1. α-cristobalite SiO2(101) slab bearing 4.9 single silanols (≡Si-OH) per square nanometer of surface, band of the antisymmetric deformation of CH3 bonded to Si (6 modes per cell) at the reacting site before the step O-SiMe3* + AlMe2(OiPr) → O-AlMe(OiPr)* + SiMe4 (earlier: SiMe3(NMe2) binds at O-H and loses NMe2 as HNMe2), 1.6 nm² surface cell: r2SCAN+rVV10 (remark: such values missed their lab check in r2SCAN+rVV10) ω_harm (lowest mode of the band) 1434 1/cm, highest harmonic frequency in the band 1465 1/cm, harmonic wavenumber for polarization perpendicular to the surface 1460 1/cm, harmonic wavenumber for an electric field parallel to the surface 1449 1/cm
2. (0001) surface of β-Si3N4 bearing 6.0 NH2 and 6.0 NH per square nanometer, band of the rock of NH2 bonded to Si (3 modes per cell) at the reacting site before the step N-H* + Si(nPr)(OMe)3 → N-Si(nPr)(OMe)2* + MeOH, 1.5 nm² surface cell: r2SCAN+rVV10 (remark: such values missed their lab check in r2SCAN+rVV10) ω_harm (lowest mode of the band) 874 1/cm, highest harmonic frequency in the band 909 1/cm
3. Si(110) surface with all other sites capped by H, band of the bend of SiH bonded to three Si (2 modes per cell) beside the reacting site before the step H2O(g) → OH* + H* (at two bonded surface atoms (bare Si and bare Si)), 1.3 nm² surface cell: r2SCAN+rVV10 ω_harm (lowest mode of the band) 619 1/cm, highest harmonic frequency in the band 632 1/cm
4. bare Ir(111), band of the antisymmetric C-H stretch of CH3 bonded to Ga (4 modes per cell) at the reacting site after the step GaMe3 → GaMe2* + Me*, 1.0 nm² cell: r2SCAN+rVV10 (remark: such values missed their lab check in r2SCAN+rVV10; the product may have lower forms) ω_harm (lowest mode of the band) 3102 1/cm, highest harmonic frequency in the band 3120 1/cm
5. uncovered (111) face of aluminum, band of the C-H stretch of CH bonded to two C and Ru (5 modes per cell) at the reacting site after the step RuCp2 → Ru(C5H5)* + C5H5*, 1.1 nm² surface cell: r2SCAN+rVV10 (remark: such values missed their lab check in r2SCAN+rVV10; the product may have lower forms) ω_harm (lowest mode of the band) 3202 1/cm, highest harmonic frequency in the band 3231 1/cm
6. Ge(111) with a full monolayer of H in on-top sites, band of the Ge-H stretch of GeH bonded to three Ge (5 modes per cell) at the reacting site before the step Ge-H* + MoO2Cl2 → Ge-MoO2Cl* + HCl, 1.2 nm² surface cell: r2SCAN+rVV10 ω_harm (lowest mode of the band) 2038 1/cm, highest harmonic frequency in the band 2050 1/cm